DFT results

* gaseous MoCpBr⁻, doublet, anion of: bromo(cyclopentadienyl)molybdenum: ωB97X-D3(BJ) shortest distance from the central molybdenum atom to a ligand carbon atom 2.165 Å, largest Mo–C separation between centre and ligand 2.305 Å, internuclear separation R(Mo–Br) 2.492 Å, Br–Mo–Cp(centroid) 176 degrees
* gaseous MoCp2, name: bis(cyclopentadienyl)molybdenum: ωB97X-D3(BJ) shortest distance from the central molybdenum atom to a ligand carbon atom 2.252 Å, largest Mo–C separation between centre and ligand 2.335 Å, ∠Cp–Mo–Cp 180 degrees
* gaseous Mo(PhEt)⁺, doublet, cation of: (ethylbenzene)molybdenum: ωB97X-D3(BJ) shortest distance from the central molybdenum atom to a ligand carbon atom 2.125 Å, largest Mo–C separation between centre and ligand 2.188 Å
* gaseous MoCp2Cl2: PBE0-D3(BJ) shortest Mo-C distance from centre to ligand 2.239 Å, longest Mo-C bond length from the central atom to a ligand 2.366 Å, r(Mo–Cl) between the central atom and the ligand 2.444 Å, q_IAO(Mo) of the central atom 1.00 e, partial atomic charge of the central Mo by Bader partitioning 1.57 e
* gaseous Mo(C6H6)(CO), name: (benzene)(carbonyl)molybdenum: ωB97X-D3(BJ) shortest distance from the central molybdenum atom to a ligand carbon atom 1.996 Å, largest Mo–C separation between centre and ligand 2.263 Å, C-Mo-C6H6 angle 124 degrees
* gaseous MoCpH(CO)2, name: dicarbonyl(cyclopentadienyl)hydridomolybdenum: ωB97X-D3(BJ) (remark: a ground state's spin is unsure) shortest distance from the central molybdenum atom to a ligand carbon atom 1.981 Å, largest Mo–C separation between centre and ligand 2.364 Å, r(Mo-H) (center to ligand) 1.671 Å, C–Mo–C interatomic angle 102 degrees, C–Mo–Cp(centroid) 126 degrees, carbon–molybdenum–hydrogen angle 69 degrees
* gaseous MoCpH, name: (cyclopentadienyl)hydridomolybdenum: ωB97X-D3(BJ) (remark: a ground state's spin is unsure) shortest distance from the central molybdenum atom to a ligand carbon atom 2.124 Å, largest Mo–C separation between centre and ligand 2.323 Å, r(Mo-H) (center to ligand) 1.815 Å, Cp–Mo–H bond angle 159 degrees
* gaseous MoCpMe(CO), name: carbonyl(cyclopentadienyl)(methyl)molybdenum: ωB97X-D3(BJ) (remark: a ground state's spin is unsure) shortest distance from the central molybdenum atom to a ligand carbon atom 1.982 Å, largest Mo–C separation between centre and ligand 2.360 Å, C–Mo–C interatomic angle 105 degrees, θ_min(C–Mo–Cp) 114 degrees, largest C–Mo–cyclopentadienyl angle 139 degrees